{"compound": "GeMoSe3Te", "space_group": "Pm", "method": "LDA", "computed band gap Eg [eV]": 0.00}
{"compound": "NiCo", "space_group": "Pm-3m", "method": "LDA", "computed band gap Eg [eV]": 0.00}
{"compound": "SnWO5", "space_group": "C2", "method": "GW (G0W0 from HSE06)", "computed band gap Eg [eV]": 4.37}
{"compound": "NiCu7", "space_group": "I4/mmm", "method": "HSE06", "computed band gap Eg [eV]": 0.00}
{"compound": "Rh8Cu", "space_group": "I4/mmm", "system": "applied [001]–[100] shear of +1.5%", "method": "PBEsol", "computed band gap Eg [eV]": 0.00}
{"compound": "ordered Sc3As2Te0.5S0.5", "space_group": "C2/m", "system": "-2% [001] uniaxial strain", "method": "r2SCAN", "computed band gap Eg [eV]": 0.00}
{"compound": "Rh3CuAl2", "space_group": "P3m1", "method": "HSE06", "computed band gap Eg [eV]": 0.00}
{"compound": "Ti3Mo4", "space_group": "I4/mmm", "system": "in the unit cell of V3Mo4", "method": "r2SCAN", "computed band gap Eg [eV]": 0.00}